Q: What does ωB97M-V//r²SCAN+rVV10 give for the reaction Zr* + 4 F* + 3 HNMe2(g) → Zr vacancy + ZrF(NMe2)3(g) + 3 HF(g) at a top Zr atom (originally bonded to 6 F; already out on the surface, 6.4 Å from its lattice site) on fluorinated m-ZrO$_{2}$($\bar{1}$11) with 18.0 F/nm² (1.33 nm² cell of a rebuilt version of the surface) (remark: r2SCAN+rVV10 missed its lab check on which materials etch; the last uptake includes an O atom's return to its site; the surface has many rebuilt forms, and lower ones may exist; the surface is metastable, as it has a lower form)?
A: The ΔE$_{rxn}$ per atom removed (overall reaction) is 6.11 eV.